DFT results

DD-PBE0 on HSE06 geometries predicts that the (Y(Hf)–F(O)) defect complex in zircon-type hafnium orthosilicate (charge +1, spin 1/2, about Cs symmetry, nucleus: O with 1 Si at 1.69 Å, 1 Hf at 2.27 Å and 1 Y at 2.45 Å, with the most spin) has an isotropic ¹⁷O hyperfine coupling a of -47.4 MHz, an axial ¹⁷O hyperfine coupling b (A∥ = a + 2b) of -114 MHz, a quadrupole coupling eQVzz/h of ¹⁷O of -12.5 MHz and a net spin on the atom (in its Voronoi cell) of 0.745 electrons.
PBEsol on HSE06 geometries gives the (Si(Ge)–Al(Ge)) defect complex in α-quartz germania [P3₁21] (charge 0, spin 1/2, about C1 symmetry, nucleus: O with 1 Si at 1.60 Å and 1 Al at 1.70 Å, 2.72 Å from the atom with the most spin) (remark: HSE06, which gave the structure, may spread the hole too far) an isotropic ¹⁷O hyperfine coupling a of -2.10 MHz, an axial ¹⁷O hyperfine coupling b (A∥ = a + 2b) of -14.6 MHz, a quadrupole coupling eQVzz/h of ¹⁷O of -3.20 MHz and a net spin on the atom (in its Voronoi cell) of 0.094 electrons.